DFT results

compound, theory, remark, result
Fm-3m Cu(100) on Pna21 CdP2(100), r2SCAN+rVV10, this method failed a lab check: work of separation, work of separation 1.54 J/m²
MnAl(001) [P4/mmm] on CoAl2O4(100) [Fd-3m], r2SCAN+rVV10, -, minimum interfacial distance 1.78 Å; interface dipole -0.735 eV
Ba4As2O(001) [I4/mmm] on CaGe2O5(10-1) [P-1], r2SCAN+rVV10, -, work of separation 1.19 J/m²; minimum interfacial distance 2.00 Å; interface dipole -2.96 eV
ZnSnF6(01-12) [R-3] on SiC(110) [F-43m], r2SCAN+rVV10, -, work of separation 1.71 J/m²; minimum interfacial distance 1.65 Å; interface dipole 0.232 eV
"Al(100) [Fm-3m] on AgLaOS(001) [P4/nmm], fit 2", r2SCAN+rVV10, -, minimum interfacial distance 2.62 Å; interface dipole 0.631 eV
Os(0001) coating on TaN-terminated Ta2N(−12−11), r2SCAN+rVV10, -, work of separation 5.12 J/m²; work of adhesion (limited to the metal's work of cohesion) 5.12 J/m²; Young–Dupré contact angle 66.1 °; interfacial spacing d 2.18 Å
SrTiO3(110) [Pm-3m]/TlI(001) [Cmcm], r2SCAN+rVV10 with HSE06 band edges, -, ΔE_v (SrTiO3 relative to TlI) -1.37 eV; ΔE_c (SrTiO3 relative to TlI) -0.285 eV
Li(110) coating on LaOCl(001), r2SCAN+rVV10, -, interfacial spacing d 2.44 Å
"In0.75Al0.25As0.75Sb0.25/InGaSb (12.5% In) heterojunction, coherently strained to (001)-oriented GaSb", HSE06 + spin-orbit coupling, -, ΔE_c (In0.125Ga0.875Sb relative to In0.75Al0.25As0.75Sb0.25) 0.446 eV; ΔE_v (In0.75Al0.25As0.75Sb0.25 relative to In0.125Ga0.875Sb) -0.523 eV; calculated band gap of In0.75Al0.25As0.75Sb0.25 0.531 eV; calculated band gap of In0.125Ga0.875Sb 0.453 eV
KBr(100) [Fm-3m] on PbTe(100) [Fm-3m], r2SCAN+rVV10, -, work of separation 0.396 J/m²; minimum interfacial distance 3.44 Å; interface dipole -0.887 eV
YOBr on BiClTe, r2SCAN+rVV10 with HSE06 band edges, this method failed a lab check: barrier for holes, ΔE_v (BiClTe relative to YOBr) 2.09 eV
GeSe on SnS, r2SCAN+rVV10, -, interface binding energy 22.0 meV/Å²; vdW gap width 3.21 Å; interface dipole 0.0339 eV
Pnma Sr3GeO(010) on P42/nmc HfO2(001), r2SCAN+rVV10 with HSE06 band edges, -, ΔE_v (Sr3GeO relative to HfO2) 5.62 eV; ΔE_c (Sr3GeO relative to HfO2) -0.0259 eV
TiC(100) [Fm-3m]/LaP(100) [Fm-3m] Schottky contact, r2SCAN+rVV10 with HSE06 band edges, this method failed a lab check: a barrier's change between two metals on one substrate, n-type Schottky barrier height -0.532 eV; p-type Schottky barrier height 0.606 eV
"GaSb/In0.3125Ga0.6875As0.625Sb0.375 heterojunction, coherently strained to (001)-oriented In0.3125Ga0.6875As0.625Sb0.375", HSE06 + spin-orbit coupling, -, ΔE_c (In0.3125Ga0.6875As0.625Sb0.375 relative to GaSb) -0.662 eV; ΔE_v (GaSb relative to In0.3125Ga0.6875As0.625Sb0.375) 0.407 eV; calculated band gap of GaSb 0.700 eV; calculated band gap of In0.3125Ga0.6875As0.625Sb0.375 0.445 eV
amorphous SiO2/HfO2 with an oxide layer of 50% Sc and 50% V, r2SCAN meta-GGA, a learned potential made the glass, threshold-voltage change (ΔV_TH) -0.174 V; added stack thickness Δt 2.91 Å; energy per cation relative to the crystalline oxide -0.008 eV
Pr2O3(0001) [P-3m1]/BAs(111)B [F-43m], r2SCAN+rVV10 with HSE06 band edges, 4f levels left out, ΔE_v (Pr2O3 relative to BAs) -2.99 eV; ΔE_c (Pr2O3 relative to BAs) 0.455 eV
PtSTe/ZrS2 vdW heterojunction, r2SCAN+rVV10 with HSE06 band edges, "unreliable, as it has next to no gap; this method failed a lab check: barrier for holes", ΔE_v (ZrS2 relative to PtSTe) -1.72 eV
Tc(0001) [P63/mmc] on Cu(111) [Fm-3m], r2SCAN+rVV10, -, work of separation 3.85 J/m²; minimum interfacial distance 2.47 Å; Φ(Tc) − Φ(Cu) -0.315 eV
P63/mmc Ti3Al(10-10) on R-3m CuAlO2(01-12), r2SCAN+rVV10, this method failed a lab check: work of separation, work of separation 2.10 J/m²
PtSi(011) [Pnma] on ScAl3N4(010) [Cm] [wurtzite (11-20)], r2SCAN+rVV10, -, minimum interfacial distance 1.73 Å; interface dipole 1.68 eV
SrS2(001) [I4/mcm] on TmNiSb(100) [F-43m], r2SCAN+rVV10, -, work of separation 2.56 J/m²; minimum interfacial distance 2.29 Å; interface dipole 2.52 eV
Fm-3m Rh2P(110) on P-4m2 CdZnTe2(100) [zincblende (110)], r2SCAN+rVV10 with HSE06 band edges, this method failed a lab check: a barrier's change between two metals on one substrate, n-type Schottky barrier height 0.711 eV; p-type Schottky barrier height 0.818 eV
Sb3Sc on amorphous HfO2, r2SCAN meta-GGA, a learned potential made the glass, Φ_m of the separated electrode 3.35 eV; work of adhesion W_ad for rigid separation 1.76 J/m²